Calculated properties

compound  space group  system  theory  result  experiment
W4Se3Te5  P3m1  Sb substituting for Te (site 3 of 5), 1 in 15  r2SCAN+rVV10  lattice constant a 3.451 Å; lattice constant c 27.40 Å; mean distance from the doped site to its 3 nearest neighbours 2.752 Å; change in volume per atom -0.414 %  -
SbSeCl  R-3m  sheet, 5 layers  TASK  calculated smallest direct gap 1.718 eV  -
Mn3Ge  R-3m  -  r2SCAN+rVV10  density of states within about 0.4 eV of the Fermi level 0.739 states/eV per atom; spin polarisation near the Fermi level -32.01 %; largest spin moment on one atom 3.208 μB  Mn3Ge (hexagonal, P63/mmc): ordered moment 2 μB (for Mn, neutron diffraction)
Zn2SnGeN4  Pmn21  P substituting for N (site 1 of 3), 1 in 16  r2SCAN meta-GGA  lattice constant a 6.537 Å; lattice constant b 5.787 Å; lattice constant c 5.400 Å; mean distance from the doped site to its 4 nearest neighbours 2.284 Å; change in volume per atom 3.502 %  -
V4N2PAs(11-20) surface  P-6m2  4.5 Å film  r2SCAN meta-GGA  density of states within about 0.2 eV of the Fermi level 0.680 states/eV per atom  -
Ru2Rh3Pt2  C2/m  -  vdW-DF-cx  calculated band gap 0.00 eV  -
MoCo2Pt  -  (100) film, about 7 Å thick, with Ir for the outermost Co  r2SCAN meta-GGA  calculated band gap 0.00 eV  -
La6AgGa  C2/m  silver-site platinum, 1 in 4  r2SCAN meta-GGA  density of states within about 0.4 eV of the Fermi level 1.128 states/eV per atom  -